gaseous Te(NH2)(NEt2)⁻ (doublet, anion of: amido(diethylamido)tellurium) was studied in ωB97X-D3(BJ), where its charge on the Te atom from Hirshfeld population analysis (HPA) equals -0.13 e, its amido ligand charge (Hirshfeld) equals -0.33 e, its Hirshfeld fragment charge q(NEt2) equals -0.54 e, its spin population (Hirshfeld) of the tellurium atom equals 0.50, its Hirshfeld ρ_spin(NH2) equals 0.24 and its Hirshfeld spin on the diethylamide ligand equals 0.26.
gaseous Te(NH2)(NHtBu)⁻ (doublet, anion of: amido(tert-butylamido)tellurium) was studied in ωB97X-D3(BJ), where its charge on the Te atom from Hirshfeld population analysis (HPA) equals -0.20 e, its amido ligand charge (Hirshfeld) equals -0.35 e, its net Hirshfeld charge of the tert-butylamide ligand equals -0.45 e, its spin population (Hirshfeld) of the tellurium atom equals 0.51, its Hirshfeld ρ_spin(NH2) equals 0.23 and its Hirshfeld group spin population of the tBuNH fragment equals 0.25.
gaseous Te(NEtMe)2⁻ (doublet, anion of: bis(ethylmethylamido)tellurium) was studied in ωB97X-D3(BJ), where its charge on the Te atom from Hirshfeld population analysis (HPA) equals -0.06 e, its Hirshfeld charge on each ethylmethylamido ligand equals -0.47 e, its spin population (Hirshfeld) of the tellurium atom equals 0.48 and its Hirshfeld spin population on each ethylmethylamido ligand equals 0.26.